1. Ba2ZnTe2F2 [P-4m2, no. 115], point defect Ga_Zn, 1/4 substitution: r²SCAN lattice parameter a 4.475 angstrom, cell parameter along the c axis 9.509 angstrom, average of the 4 shortest interatomic distances from the doping site 2.796 angstrom, ΔV/V (per-atom volumes) 1.389 %